crystal & space group & system & method & remark & gallium-69 contact hyperfine constant [MHz] & ⁶⁹Ga anisotropic hyperfine parameter b (A∥ = a + 2b) [MHz] \\
\hline
β-Ga2O3 & C2/m & Ca on Ga's site next to Ti on Ga's site, charge +1, spin 1/2, on the Ga site with 6 O at a mean 2.00 Å and the Ga site with 6 O at a mean 2.00 Å, about C1 symmetry, nucleus: Ga with 6 O at 1.93 to 2.07 Å, 2.07 Å from the atom with the most spin & DD-PBE0 on HSE06 geometries & the isotropic part lacks core polarization & -43.2 & -0.55 \\
GaN & - & Os atom occupying a Ga lattice site (OsGa), charge +2, spin 1/2, about Cs symmetry, nucleus: Ga with 4 N at 1.93 to 2.03 Å, 3.27 Å from the atom with the most spin, mean of 2 alike & DFT-HSE06 & the isotropic part lacks core polarization & 18.1 & 4.72 \\
zinc-blende GaAs & F-43m & Ir on Ga's site, charge 0, spin 1, about Cs symmetry, nucleus: Ga with 4 As at 2.45 to 2.49 Å, 3.99 Å from the atom with the most spin, mean of 2 alike & PBEsol on HSE06 geometries & the ground state is unsure; the isotropic part lacks core polarization & 41.3 & 2.00 \\